Computed values

Cu4BeZnGe2Se6Te2 [Pm], +1.6% biaxial strain in the (001) plane / GGA-PBEsol / energy relative to the unstrained cell 4.055 meV/atom / mean in-plane stress, positive in tension 1.895 GPa
ordered In0.8Ga0.2N [I4/m], +1.6% [100] uniaxial strain, lateral dimensions fixed / GFN1-xTB (tight binding) / energy relative to the unstrained cell 2.646 meV/atom / uniaxial stress, positive in tension 3.664 GPa
SrMgSn2Se4 [Cmmm], (100) in-plane biaxial strain of +3% / PET-OMAD-S (machine-learned potential) / energy relative to the unstrained cell 13.39 meV/atom / mean in-plane stress, positive in tension 2.635 GPa
β-lithium phosphate, -3% [100] uniaxial strain, lateral dimensions fixed / mBEEF / energy relative to the unstrained cell 4.578 meV/atom / uniaxial stress, positive in tension -5.031 GPa
CaAg6Ge2 [P4/mmm], -2% biaxial strain in the (001) plane / PET-OMat-S (machine-learned potential) / energy relative to the unstrained cell 2.592 meV/atom / mean in-plane stress, positive in tension -1.069 GPa
In5GaP3Sb3 [P3m1], under uniaxial strain of -1.2% in the [0001] direction / r2SCAN meta-GGA / energy relative to the unstrained cell 1.288 meV/atom / uniaxial stress, positive in tension -1.152 GPa
open-framework silicon (Si24) [Cmcm], under uniaxial strain of -0.8% in the [001] direction / PET-OMat-S (machine-learned potential) / energy relative to the unstrained cell 0.556 meV/atom / uniaxial stress, positive in tension -0.993 GPa
WMoS3Se, two-dimensional structure, uniaxially strained in-plane by -1%, normal to a shortest lattice vector / PET-OMat-S (machine-learned potential) / energy relative to the unstrained cell 1.076 meV/atom / uniaxial stress, positive in tension -1.155 N/m